Calculated properties

When interstitial P in 4H-SiC (P63mc) (4H polytype, charge +3, no free-carrier scattering, 1e20 defects/cm³, averaged over directions) is calculated with PBEsol (partly with r2SCAN force constants) + T-matrix and Boltzmann transport (remark: the same calculation in r2SCAN missed its lab check on dopants that give free carriers; the defect's scattering is probably a little low; from a small supercell, whose images affect the defect strongly; the force constants are rough), the lattice thermal conductivity at 200 K is 429 W/(m K), the lattice thermal conductivity at 400 K is 166 W/(m K) and the lattice thermal conductivity at 600 K is 108 W/(m K).